Computed values

DFT-r2SCAN gives CaSnF6 (P21/c) a splitting between the lowest and next conduction bands at the conduction band minimum of 0.80 eV, a smallest energy separation to the next band among states near the valence band maximum of 0.00 eV, a mh* along the lightest direction of 27.36 m_0, a magnitude of the exchange splitting of the valence band edge of 0.00 eV and an energy separation between the highest and second-highest valence bands at the VBM k-point of 0.01 eV. r2SCAN+rVV10 gives Li2TeO4 (lithium tellurate) (C2/c, No. 15) a splitting between the lowest and next conduction bands at the conduction band minimum of 1.79 eV, a smallest energy separation to the next band among states near the valence band maximum of 0.00 eV, a mh* along the lightest direction of 1.33 m_0, a hole effective mass in the heaviest direction of 14.58 m_0, a magnitude of the exchange splitting of the valence band edge of 0.00 eV and an energy separation between the highest and second-highest valence bands at the VBM k-point of 0.29 eV.